Q: What does transition-state theory on rev-vdW-DF2//r²SCAN+rVV10 give for tris(cyclopentadienyl)lanthanum adsorbed on amorphous HfO2 surface with an OH density of 6.7 nm⁻² (1.19 nm² surface unit cell) (remark: not checked against measurements; one patch of a glass that a learned potential made)?
A: The Arrhenius activation energy of molecular desorption (250 °C) is 1.20 eV, the log10 of the rate constant of molecular desorption in s⁻¹ (150 °C) is 4.3, the log10 of the rate constant of molecular desorption in s⁻¹ (250 °C) is 7.0, the log10 of the rate constant of molecular desorption in s⁻¹ (350 °C) is 8.9 and the log10 of the rate constant of molecular desorption in s⁻¹ (450 °C) is 10.2.

Q: What does transition-state theory on HSE06-D3(BJ)//r²SCAN+rVV10 give for tricarbonyl(trimethylenemethane)ruthenium adsorbed on a full inhibitor layer of (dimethylamino)dimethyl(octyl)silane (bound by SiMe2(nOct)(NMe2) + H* → SiC10H23* + C2H7N; 2.8 per nm²) on amorphous SiO2 surface with an OH density of 4.1 nm⁻² (1.45 nm² surface unit cell) (remark: not checked against measurements; one patch of a glass that a learned potential made; the slab has a lower form; with estimated vibrations)?
A: The Arrhenius activation energy of molecular desorption (250 °C) is 0.63 eV, the log10 of the rate constant of molecular desorption in s⁻¹ (150 °C) is 10.0, the log10 of the rate constant of molecular desorption in s⁻¹ (250 °C) is 11.5 and the log10 of the rate constant of molecular desorption in s⁻¹ (350 °C) is 12.4.

Task: estimate the transition-state theory on optB88-vdW//r²SCAN+rVV10 result for tricarbonyl(trimethylenemethane)ruthenium adsorbed on a full inhibitor layer of butyl(dimethylamino)dimethylsilane (bound by SiMe2(nBu)(NMe2) → SiC8H20N* + ½ H2; 1.9 per nm²), less one molecule per cell, on bare Ru(0001) slab (1.57 nm² surface unit cell) (remark: not checked against measurements; with estimated vibrations).
Answer: Arrhenius activation energy of molecular desorption (250 °C) 3.29 eV, log10 of the rate constant of molecular desorption in s⁻¹ (150 °C) -21.0, log10 of the rate constant of molecular desorption in s⁻¹ (250 °C) -13.5 and log10 of the rate constant of molecular desorption in s⁻¹ (350 °C) -8.4

Task: estimate the transition-state theory on rev-vdW-DF2//r²SCAN+rVV10 result for H2O adsorbed on a full inhibitor layer of trimethoxy(propyl)silane (bound by Si(nPr)(OMe)3 → SiC5H13O2* + CH3O*; 1.7 per nm²) on clean (100) surface of TiN (1.78 nm² surface unit cell) (remark: r2SCAN+rVV10 missed its lab check on layers' densities and losses).
Answer: Arrhenius activation energy of molecular desorption (250 °C) 0.47 eV, log10 of the rate constant of molecular desorption in s⁻¹ (150 °C) 11.1, log10 of the rate constant of molecular desorption in s⁻¹ (250 °C) 12.2 and log10 of the rate constant of molecular desorption in s⁻¹ (350 °C) 12.9

Q: What does transition-state theory on rev-vdW-DF2//r²SCAN+rVV10 give for hydridodimethylaluminium adsorbed on a full inhibitor layer of butanethiol (bound by BuSH → C4H9S* + ½ H2; 6.1 per nm²), less one molecule per cell, on bare Cu(111) slab (1.48 nm² surface unit cell) (remark: not checked against measurements; with estimated vibrations)?
A: The Arrhenius activation energy of molecular desorption (250 °C) is 1.22 eV, the log10 of the rate constant of molecular desorption in s⁻¹ (150 °C) is 1.7, the log10 of the rate constant of molecular desorption in s⁻¹ (250 °C) is 4.5 and the log10 of the rate constant of molecular desorption in s⁻¹ (350 °C) is 6.4.

Q: What does transition-state theory on optB88-vdW//r²SCAN+rVV10 give for MoCl5 adsorbed on a full inhibitor layer of (dimethylamino)trimethylsilane (bound by SiMe3(NMe2) → SiC3H9* + C2H6N*; 1.1 per nm²), less one molecule per cell, on Mo(110) with a (2×1) overlayer of 0.5 ML O in threefold hollow sites (1.82 nm² surface unit cell) (remark: not checked against measurements; with estimated vibrations)?
A: The Arrhenius activation energy of molecular desorption (400 °C) is 2.29 eV, the log10 of the rate constant of molecular desorption in s⁻¹ (250 °C) is -4.4, the log10 of the rate constant of molecular desorption in s⁻¹ (400 °C) is 0.5 and the log10 of the rate constant of molecular desorption in s⁻¹ (550 °C) is 3.7.

Q: What does transition-state theory on ωB97M-V//r²SCAN+rVV10 give for bis(acetylacetonato)dioxomolybdenum adsorbed on a full inhibitor layer of acetic acid (bound by AcOH + OH* → C2H3O2* + H2O; 5.4 per nm²), less one molecule per cell, on amorphous Al2O3 surface with an OH density of 7.2 nm⁻² (1.11 nm² surface unit cell) (remark: not checked against measurements; one patch of a glass that a learned potential made; the reference layer relaxed to a lower form; the slab has a lower form; with estimated vibrations)?
A: The Arrhenius activation energy of molecular desorption (250 °C) is 1.25 eV, the log10 of the rate constant of molecular desorption in s⁻¹ (150 °C) is 3.6, the log10 of the rate constant of molecular desorption in s⁻¹ (250 °C) is 6.5 and the log10 of the rate constant of molecular desorption in s⁻¹ (350 °C) is 8.4.

Task: estimate the transition-state theory on optB88-vdW//r²SCAN+rVV10 result for SiH3(NSi2H6) adsorbed on a full inhibitor layer of aniline (bound by aniline → C6H6N* + ½ H2; 2.7 per nm²) on bare W(110) slab (1.48 nm² surface unit cell) (remark: not checked against measurements; it binds more strongly between the inhibitors; with estimated vibrations).
Answer: Arrhenius activation energy of molecular desorption (250 °C) 0.67 eV, log10 of the rate constant of molecular desorption in s⁻¹ (150 °C) 8.0, log10 of the rate constant of molecular desorption in s⁻¹ (250 °C) 9.6 and log10 of the rate constant of molecular desorption in s⁻¹ (350 °C) 10.6

Q: What does transition-state theory on rev-vdW-DF2//r²SCAN+rVV10 give for tricarbonyl(trimethylenemethane)ruthenium adsorbed on a full inhibitor layer of aniline (bound by aniline + OH* → C6H6N* + H2O; 2.7 per nm²), less one molecule per cell, on amorphous MoO3, OH coverage 4.1 nm⁻² (native MoOx model) (1.46 nm² surface unit cell) (remark: not checked against measurements; one patch of a glass that a learned potential made; with estimated vibrations)?
A: The Arrhenius activation energy of molecular desorption (250 °C) is 0.74 eV, the log10 of the rate constant of molecular desorption in s⁻¹ (150 °C) is 8.7, the log10 of the rate constant of molecular desorption in s⁻¹ (250 °C) is 10.4 and the log10 of the rate constant of molecular desorption in s⁻¹ (350 °C) is 11.5.

Task: estimate the transition-state theory on rev-vdW-DF2//r²SCAN+rVV10 result for tetrakis(dimethylamido)hafnium adsorbed on a full inhibitor layer of bis(dimethylamino)dimethylsilane (bound by SiMe2(NMe2)2 + H* → SiC4H12N* + C2H7N; 1.9 per nm²), less one molecule per cell, on disordered RuO2 layer on Ru(0001), with 3.8 OH per nm² (a model of ruthenium's native oxide) (1.57 nm² cell) (remark: not checked against measurements; its electronic state is in doubt; one patch of a glass that a learned potential made; with estimated vibrations).
Answer: Arrhenius activation energy of molecular desorption (250 °C) 1.56 eV, log10 of the rate constant of molecular desorption in s⁻¹ (150 °C) 3.6, log10 of the rate constant of molecular desorption in s⁻¹ (250 °C) 7.2 and log10 of the rate constant of molecular desorption in s⁻¹ (350 °C) 9.6

Q: What does transition-state theory on optB88-vdW//r²SCAN+rVV10 give for tetrakis(dimethylamido)hafnium adsorbed on a full inhibitor layer of (dimethylamino)trimethylsilane (bound by SiMe3(NMe2) → SiC5H14N* + ½ H2; 2.0 per nm²), less one molecule per cell, on bare Rh(111) slab (0.99 nm² surface unit cell) (remark: not checked against measurements; its electronic state is in doubt; r2SCAN+rVV10's magnetism here may be an artefact; with estimated vibrations)?
A: The Arrhenius activation energy of molecular desorption (250 °C) is 1.23 eV, the log10 of the rate constant of molecular desorption in s⁻¹ (150 °C) is 4.5, the log10 of the rate constant of molecular desorption in s⁻¹ (250 °C) is 7.3 and the log10 of the rate constant of molecular desorption in s⁻¹ (350 °C) is 9.2.

Task: estimate the transition-state theory on r²SCAN+rVV10 result for MoCl5 adsorbed on a full inhibitor layer of (dimethylamino)trimethylsilane (bound by SiMe3(NMe2) → SiC5H14N* + H*; 2.7 per nm²) on CoSi2(111) terminating in a Si-Co-Si sandwich layer, without adsorbates (1.10 nm² surface unit cell) (remark: not checked against measurements; the adsorbed precursor is ionized, so this holds only at about one per cell; with estimated vibrations).
Answer: Arrhenius activation energy of molecular desorption (400 °C) 0.99 eV, log10 of the prefactor of molecular desorption in s⁻¹ (400 °C) 16.8, log10 of the rate constant of molecular desorption in s⁻¹ (250 °C) 7.3, log10 of the rate constant of molecular desorption in s⁻¹ (400 °C) 9.4 and log10 of the rate constant of molecular desorption in s⁻¹ (550 °C) 10.8